Simulation summary

Compound	Symmetry	System	Method	Remark	Result
intermetallic TiV₅Mn₄	P4/mmm	(110)-oriented surface, 8.1 Å thick film	HSEsol	doubtful: it includes the strain energy of another functional's geometry	E_surf 3.51 J/m2
intermetallic Ru₂AgCuNi₂	Pm	-	HSE06	doubtful: it includes the strain energy of another functional's geometry	E_mix (ref. Ru₂AgCu₃ and Ru₂AgNi₃, both Amm2) -3.067 meV per atom
Au2Al	Fm-3m	(110) surface, 8.5 Å film	PBEsol	-	electronic DOS in a window of about ±0.2 eV centered on the Fermi energy 0.346 states/eV per atom
vanadium oxide (VO)	R3̄m	(112̄0)-oriented surface, 5.3 Å thick film	r2SCAN	doubtful	calculated Eg 0.19 eV
HfRuRhIn	F-43m	neutral Rh-on-Hf antisite, 32-atom cell, from the pure elements	optB88-vdW	doubtful: it includes the strain energy of another functional's geometry	formation energy 3.03 eV
AlCuSSe	Cc	P_S defect, 1 in every 10 substituted	WC	-	calculated maximum gap around the Fermi energy 1.592 eV; calculated HOMO-LUMO gap 0.000 eV
Cs2TiF6	Fm-3m	(110) surface, 12.7 Å film	HSE06	-	mean nearest-neighbor separation 2.148 Å; film thickness measured between the outermost atomic centers 12.06 Å; shortest nearest-neighbor distance 1.842 Å
intermetallic MgAg₂Zn	Fm3̄m	(110)-oriented surface, 9.0 Å thick film	HSE06	-	electronic DOS in a window of about ±0.2 eV centered on the Fermi energy 0.287 states/eV per atom
GeRu₃Si₂Ta₃	P6̄2m	-	N12	-	electronic DOS in a window of about ±0.4 eV centered on the Fermi energy 0.647 states/eV per atom
Bi₄SbY₅	I4/m	(110)-oriented surface, 13.9 Å thick film	WC	-	work function φ 4.01 eV
potassium lithium chromium oxide (KLiCrO₄)	I4̄	(100)-oriented surface, 8.3 Å thick film	PBEsol	-	E_surf 0.23 J/m2
intermetallic MoPtNi₂	I4/mmm	-	PBEsol	-	lowest optical phonon frequency at Γ (imaginary shown as negative) 154.1 cm⁻¹